{"formula": "monoclinic gallium oxide", "case": "complex formed by substitutional zirconium on the gallium site and substitutional zinc on the gallium site, charge +1, spin 1/2, on the Ga site with 4 O at a mean 1.84 Å and the Ga site with 6 O at a mean 2.00 Å, about C1 symmetry, nucleus: O with 2 Ga at 1.90 to 2.02 Å and 1 Zn at 1.98 Å, with the most spin", "xc": "HSE06", "isotropic ¹⁷O hyperfine coupling a [MHz]": -72.4, "axial ¹⁷O hyperfine coupling b (A∥ = a + 2b) [MHz]": -109, "quadrupole coupling eQVzz/h of ¹⁷O [MHz]": -9.28, "field-gradient asymmetry η": 0.34, "net spin on the atom (in its Voronoi cell) [electrons]": 0.694, "net s spin on the atom (in its PAW sphere) [electrons]": 0.014}
{"formula": "interstitial O near the interface of amorphous HfO2 on monolayer MoS2", "case": "0.0 Å into the monolayer MoS2 from interface 2, bonded to 1 Hf + 1 S at charge 0, bonded to 1 Hf + 1 S at charge -2", "xc": "HSE06+D3(BJ)", "remark": "one site in one model; this method missed its lab check", "isotropic Mo-95 hyperfine coupling of the atom with the most spin (charge state -1) [MHz]": -3.9}
{"formula": "polar Pca2₁ phase of HfO2 with 12.5 cat.% Sc and compensating vacancies on 3.12% of O sites", "case": "ε = +2% (biaxial), (111) film, Hf28Sc4O62 SQS supercell, uniform P reversal, spacer and polar layers trading places", "xc": "r2SCAN", "remark": "the same calculation in r2SCAN+rVV10 missed its lab check; real films switch at far lower fields", "intrinsic coercive field from the path's steepest slope (forward) [MV/cm]": 7.7, "intrinsic coercive field from the path's steepest slope (backward) [MV/cm]": 10.6}
{"formula": "acac ligand detachment from Mo(acac)3* to give Mo(acac)2* + acac* on Mo(110) with O preadsorbed at 9.1 × 10¹⁴ atoms/cm²", "case": "1.75 nm² cell, acac: acetylacetonate", "xc": "optB88-vdW//rev-vdW-DF2", "remark": "the same calculation in rev-vdW-DF2 missed its lab check on clean surfaces' barriers; a lower path may have been missed", "activation barrier from the adsorbed reactant [eV]": 0.21, "energy of the transition state relative to the gas-phase reactant [eV]": -4.36}
{"formula": "baddeleyite (zirconia)", "case": "substitutional sulfur on the oxygen site, charge +1, spin 1/2, on the O site with 3 Zr at a mean 2.09 Å, about C1 symmetry, nucleus: Zr with 6 O at 2.07 to 2.20 Å and 1 S at 2.47 Å, 2.47 Å from the atom with the most spin", "xc": "HSE06", "remark": "this charge is never the stable one; the isotropic part is numerically unsure by about 3 MHz; the isotropic part lacks core polarization", "principal ⁹¹Zr hyperfine value (smallest in size) [MHz]": 8.75, "principal ⁹¹Zr hyperfine value (middle in size) [MHz]": 9.08, "principal ⁹¹Zr hyperfine value (largest in size) [MHz]": 10.8}
{"formula": "gas-phase oxidative addition of CH4 to the iridium complex Ir(hfac)(CO), yielding IrH(hfac)(CH3)(CO)", "case": "hfac: hexafluoroacetylacetonate", "xc": "transition-state theory with Eckart tunneling on PBE0-D3(BJ)//ωB97X-D3(BJ)", "remark": "the same calculation in ωB97M-V missed its lab check on rates; in ωB97M-V at 300 °C it's limited by collisions, so only an upper bound; overstated, as the saddle lies below the reactants; may be far slower at low pressure", "log10 of the rate constant in cm³ molecule⁻¹ s⁻¹ (100 °C, high-pressure limit)": -9.3, "log10 of the rate constant in cm³ molecule⁻¹ s⁻¹ (200 °C, high-pressure limit)": -9.2, "log10 of the rate constant in cm³ molecule⁻¹ s⁻¹ (300 °C, high-pressure limit)": -9.2, "log10 of the rate constant in cm³ molecule⁻¹ s⁻¹ (400 °C, high-pressure limit)": -9.1}
{"formula": "aqueous-phase scission of the hafnium–oxygen bond in Hf(OH)3-OHf(OH)3 (a molecular model for HfO2) by the HF2⁻ ion", "case": "etchant at 1 mol/L, no additional explicit waters, path with prior binding of the new group to the metal", "xc": "ωB97M-V/SMD//B3LYP-D4", "remark": "this method missed its lab check; includes the metal's uptake of water; the metal may hold too few waters; with so few waters the separated reactants lie too high, so the etchant seems too reactive; forms with a further bridge, which can be much lower, were left out", "Gibbs energy of the second transition state relative to the separated reactants (Hf-F forms, 25 °C) [kJ/mol]": -42.2, "Gibbs energy of the third transition state relative to the separated reactants (H transfer, 25 °C) [kJ/mol]": -69.7}
{"formula": "zinc-blende InP", "sg": "F-43m", "case": "In on P's site, charge +1, spin 3/2, about Td symmetry, nucleus: In with 4 P at 2.55 to 2.57 Å, 6.49 Å from the atom with the most spin, mean of 12 alike", "xc": "DD-PBE0 on HSE06 geometries", "remark": "the isotropic part lacks core polarization", "isotropic ¹¹⁵In hyperfine coupling a [MHz]": 19.3, "axial ¹¹⁵In hyperfine coupling b (A∥ = a + 2b) [MHz]": 2.44}
{"formula": "wurtzite gallium nitride", "case": "complex formed by substitutional lithium on the gallium site and substitutional indium on the gallium site, charge 0, spin 1, about C1 symmetry, nucleus: Li with 4 N at 1.91 to 2.26 Å, part of the defect, 2.26 Å from the atom with the most spin", "xc": "r2SCAN on HSE06 geometries", "isotropic ⁷Li hyperfine coupling a [MHz]": -9.48, "axial ⁷Li hyperfine coupling b (A∥ = a + 2b) [MHz]": -1.15, "quadrupole coupling eQVzz/h of ⁷Li [MHz]": 0.36, "net spin on the atom (in its Voronoi cell) [electrons]": 0.045}
{"formula": "Al on Si's site near the interface of SiO2 on the polar faces of Al0.25Ga0.75N", "case": "1.3 Å into the amorphous SiO2 from interface 2, the N face, (000-1), of Al0.25Ga0.75N against SiO2, at a site bonded to 1 N + 3 O", "xc": "HSE06", "remark": "one site in one model; this method missed its lab check", "transition level above valence band of Al0.25Ga0.75N (0/-1) [eV]": 0.81, "transition level below conduction band of Al0.25Ga0.75N (0/-1) [eV]": 2.91, "transition level above valence band of amorphous SiO2 (0/-1) [eV]": 1.67, "transition level below conduction band of amorphous SiO2 (0/-1) [eV]": 5.80}
{"formula": "vacant O site in amorphous Sn–Zn oxide (Sn:Zn = 1:1)", "xc": "HSE06 (relaxed in HSE06)", "remark": "a learned potential made the glass; probably too shallow; leaves out levels buried in the valence band; some of its traps are shallow in r2SCAN, and may ionise in a larger cell", "standard deviation over sites of the filled Kohn-Sham defect level (charge 0) [eV]": 0.40}
{"formula": "initially unpassivated ZrN(100) with fluorine adsorbed to an areal density of 7.2 atoms/nm²", "case": "removal of one surface atom as ZrF(g), in-plane supercell area: 0.84 nm2", "xc": "rev-vdW-DF2//r2SCAN+rVV10", "remark": "not checked against measurements; an upper bound", "removal energy (at the easiest site found, with any ligands taken from the surface) [eV]": 8.01}
{"formula": "AlN(0001), with OH on three in four of the top Al atoms and H2O on the rest, after adsorbing 6.0 HF per nm²", "case": "1.00 nm² cell", "xc": "r2SCAN+rVV10", "remark": "a rebuilt layer, which a real surface needn't reach; from a provisional projection; the polar slab has an unscreened field; the starting surface has a lower form", "mean F-Al ICOHP (added F bonded to 1 Al) [eV]": -7.26, "mean F-Al bond order ICOBI (added F bonded to 1 Al)": 0.56}
{"formula": "reaction Al(N(CH3)2)3* + ZrCl4* → Al(N(CH3)2)3Cl* + ZrCl3* on Al-terminated D023-ZrAl3(110)", "xc": "rev-vdW-DF2", "Zr-Cl distance in the transition state (breaking bond) [Å]": 3.06, "Al-Cl distance in the transition state (forming bond) [Å]": 2.53, "magnitude of the transition state's imaginary frequency (rigid slab) [cm-1]": 86, "net Bader charge on the adsorbate in the transition state [e]": -1.85, "zero-point correction to the forward barrier [eV]": -0.01}
{"formula": "vitreous Sc2O3", "case": "one Kr atom, at one cell's bottleneck, in a ring of 5 Sc and 5 O atoms, centred 1.16 Å from the nearest atom of the undisturbed glass, closest contact Kr to O 2.52 Å", "xc": "rev-vdW-DF2 on r2SCAN+rVV10 geometries", "remark": "not checked against measurements; a learned potential made the glass; bonds of the glass change; a lower path may be missing", "barrier to permeation (highest point of the easiest path through the glass, relative to the free gas) [eV]": 5.20, "barrier to diffusion (highest point of the easiest path through the glass, relative to the lowest site) [eV]": 3.84}
{"formula": "low-cristobalite SiO2(101) (single-silanol coverage: 4.9 nm⁻²)", "case": "band of the Hf-O stretch of O bonded to Al and Hf (mixed with the Al-O stretch of O bonded to Al and Hf; one mode per cell) at the reacting site after the step Al-O-H* + HfCl4 → Al-O-HfCl3* + HCl (earlier: AlMe3 monomer binds at O-H and loses Me as CH4, then H2O replaces the grafted group's Me with OH, releasing CH4 (twice)), slab model with a cell area of 1.6 nm²", "xc": "PBEsol", "remark": "not checked against measurements; the product may have lower forms; rough, from few k-points", "infrared intensity (per cell, summed over both in-plane directions) [km/mol]": 650}
{"formula": "vanadium disilicide", "sg": "No. 180", "case": "C40 crystal, shear plane (11-21), shear direction [-12-1-3], cell otherwise free to relax", "xc": "RPBE", "true shear stress (at 21% shear strain) [GPa]": 20.1, "true shear stress (at 24.5% shear strain) [GPa]": 19.5}
{"formula": "cobalt", "sg": "No. 194", "case": "constant hydrostatic P = −2 GPa, tension ∥ [0001], other σij relaxed, σ and ε referenced to the state under P alone", "xc": "PBEsol", "lowest phonon frequency (over a small supercell's wavevectors without the translations, negative if imaginary, at 7.5% tensile strain) [THz]": 2.37, "lowest phonon frequency (over a small supercell's wavevectors without the translations, negative if imaginary, at 10% tensile strain) [THz]": 0.49}
{"formula": "amorphous GaZnO_x (Ga/Zn = 1/1)", "case": "O atom (bonded to 3 Ga; to 2 Ga and 1 Zn without the defect; 3.12 Å from the defect) at interstitial H (charge -1; as H on metal; nearest metals Ga at 1.5 Å, Zn at 2.8 Å, Zn at 2.9 Å, Ga at 3.1 Å and Ga at 3.2 Å)", "xc": "r2SCAN", "remark": "not checked against measurements; a learned potential made the glass; usually not the lowest form at this charge; without the cell's charged background, about 0.2 eV higher per unit of positive charge; with the core hole its sign may differ", "initial-state O 1s binding-energy shift (relative to its element's mean in the defect-free film) [eV]": -0.67, "initial-state O 1s binding-energy shift (relative to the same atom without the defect) [eV]": -0.53}
{"formula": "Rh(C2H4)2(acac) adsorbed on Rh(211) precovered with 5.6 CH3 per nm²", "case": "1.78 nm² cell, acac: acetylacetonate", "xc": "rev-vdW-DF2", "remark": "this method missed its lab check on clean surfaces; it binds differently on the clean surface", "change in adsorption energy from the clean surface (positive if weaker) [eV]": 1.82}
{"formula": "amorphous indium gallium zinc oxide with an atomic ratio of In:Ga:Zn = 3:1:1", "case": "O atom (bonded to 1 In and 2 Ga; 2.30 Å from the defect) at interstitial H (charge -1; as a hydroxyl; nearest metals Ga at 2.5 Å, In at 2.6 Å, In at 2.6 Å, Ga at 2.6 Å and In at 3.1 Å)", "xc": "r2SCAN", "remark": "not checked against measurements; a learned potential made the glass; metals trap two of the electrons, and in HSE06 such forms are almost never as stable as charge +1; without the cell's charged background, about 0.2 eV higher per unit of positive charge; with the core hole its sign may differ", "initial-state O 1s binding-energy shift (relative to its element's mean in the defect-free film) [eV]": 0.19, "initial-state O 1s binding-energy shift (relative to the same atom without the defect) [eV]": 0.97}
{"formula": "YF3 (010) surface", "case": "reaction YBr2* + F* + SiBr4(g) → YBr3* + SiFBr3(g) at a top Y atom (originally bonded to 8 F), in-plane supercell area: 1.66 nm2", "xc": "rev-vdW-DF2//r2SCAN+rVV10", "remark": "not checked against measurements", "reaction energy of the ligand's uptake [eV]": -0.29}
{"formula": "Si on Ga's site near the interface of Si3N4 on the polar faces of GaN", "case": "3.3 Å into the GaN from interface 1, the Ga face, (0001), of GaN against Si3N4", "xc": "TASK", "remark": "one site in one model; one charge is only metastable; the same calculation in HSE06 missed its lab check", "transition level above valence band of GaN (+1/0) [eV]": 3.13, "transition level above valence band of GaN (0/-1) [eV]": 3.18}
{"formula": "clean Ge(001)-(2×1) apart from the reaction site", "case": "reaction SiH2Cl* → SiHCl* + H* (decomposition of an adsorbed fragment; the group's H moves to a surface Ge atom that is bonded to its site, and its Si atom bonds to a surface Ge atom that is bonded to its site) at neighbouring atoms of two dimers in one row (Ge-SiH2Cl and Ge-Cl), 2.56 nm² simulation cell", "xc": "transition-state theory on rev-vdW-DF2//r2SCAN+rVV10", "remark": "r2SCAN+rVV10 missed its lab check on barriers; a state with two lone dangling bonds may have a lower, spin-polarized form; the reference surface relaxed to a lower form", "log10 of the rate constant of crossing the barrier in s⁻¹ (300 °C)": 6.4, "log10 of the rate constant of crossing the barrier in s⁻¹ (400 °C)": 7.3, "log10 of the rate constant of crossing the barrier in s⁻¹ (500 °C)": 8.0}
{"formula": "amorphous In-Zn oxide (In:Zn = 1:1)", "case": "In atom (neighbours O at 2.06, 2.07, 2.16, 2.23 and 2.31 Å; nearest metal Zn at 3.20 Å; 3.67 Å from the defect) at an O vacancy (charge +2; the missing O was bonded to 2 In and 2 Zn; nearest metals Zn at 2.1 Å, Zn at 2.2 Å, In at 2.3 Å, In at 2.8 Å and In at 3.3 Å)", "xc": "r2SCAN", "remark": "not checked against measurements; a learned potential made the glass; without the cell's charged background, about 0.2 eV higher per unit of positive charge; with the core hole its sign may differ", "initial-state In 1s binding-energy shift (relative to its element's mean in the defect-free film) [eV]": 0.66, "initial-state In 1s binding-energy shift (relative to the same atom without the defect) [eV]": 0.68}
{"formula": "reaction SiH2Cl2* → SiH2Cl* + Cl* on Si-terminated PtSi(011) (axes b < a < c) precovered with 3.8 CH3 per nm²", "case": "periodic surface cell of 1.58 square nanometres", "xc": "harmonic transition-state theory on rev-vdW-DF2", "remark": "this method missed its lab check on clean surfaces' barriers", "log10 of the forward rate constant in s⁻¹ (200 °C)": 8.0, "log10 of the forward rate constant in s⁻¹ (300 °C)": 8.7, "log10 of the forward rate constant in s⁻¹ (400 °C)": 9.1, "log10 of the backward rate constant in s⁻¹ (300 °C, per site at unit coverages)": -3.0, "log10 of the reaction probability per collision from the gas (300 °C, if the layer doesn't block it)": -3.6}
{"formula": "hydroxylated m-HfO2(-111) with 2.3 terminal OH, 2.3 bridging OH and 2.3 H2O per nm²", "case": "C atom (bonded to 3 H and C; one of 2 alike) of intact adsorbed iPrOH, adsorbate coverage of 0.76 per nm²", "xc": "r2SCAN ΔSCF on r2SCAN+rVV10 geometries", "remark": "not checked against measurements", "core-level C 1s binding-energy shift (relative to C bonded to 3 H and C in gaseous iPrOH, a mean over 2 such atoms) [eV]": -0.43, "initial-state part of the C 1s shift (relative to C bonded to 3 H and C in gaseous iPrOH, a mean over 2 such atoms) [eV]": 0.69, "final-state (screening) part of the C 1s shift (relative to C bonded to 3 H and C in gaseous iPrOH, a mean over 2 such atoms) [eV]": -1.12}
{"formula": "surface-bound CHCCHCHC on aluminum-terminated Ni2Al3(10-11)", "xc": "RPBE//rev-vdW-DF2", "remark": "the same calculation in rev-vdW-DF2 missed its lab check", "formation energy (against CH4(g) and H2(g)) [eV]": 6.70}
{"formula": "diniobium nitride", "sg": "No. 162", "case": "magnesium at an interstitial site", "xc": "r2SCAN", "Bader charge of Mg [e]": 1.40, "magnetic moment of Mg [μB]": 0, "relaxation volume [Å³]": 19.2, "shortest Mg-Nb distance [Å]": 2.37}
{"formula": "an O vacancy near the interface of SiO2 on Si0.5Ge0.5(001) strained to Si", "case": "0.9 Å into the Si0.5Ge0.5 from interface 1, total charge 0, reaction: Si-Si + HF → Si-F + H-Si", "xc": "HSE06", "remark": "one path at one site in one model; the reactants have a lower arrangement; not checked against measurements", "energy of the initial state relative to the neutral site alone and HF in the gas [eV]": 0.17}
{"formula": "α-alumina", "sg": "No. 167", "case": "complex formed by substitutional zinc on the aluminum site and substitutional silicon on the aluminum site, energetically preferred configuration in each charge state", "xc": "HSE06", "remark": "the supercell may bias an open shell's anisotropy; not checked against measurements", "slope of the formation energy with tensile biaxial strain in the (001) plane (charge +1, Fermi level at the valence band top) [meV/%]": 42, "slope of the formation energy with tensile strain under uniaxial stress along [100] (charge +1, Fermi level at the valence band top, minimum over orientations) [meV/%]": -12, "slope of the formation energy with tensile strain under uniaxial stress along [100] (charge +1, Fermi level at the valence band top, maximum over orientations) [meV/%]": 38}
{"formula": "O vacancy near the interface of SiO2 on Si-strained Si0.75Ge0.25(001)", "case": "5.7 Å into the amorphous SiO2 from interface 1, total charge 0, reaction: Si-Si + HF → Si-F + H-Si", "xc": "HISS", "remark": "one path at one site in one model; an end point may not be fully relaxed; the reactants have a lower arrangement; not checked against measurements", "forward barrier [eV]": 1.35, "reaction energy (final less initial state) [eV]": -3.01}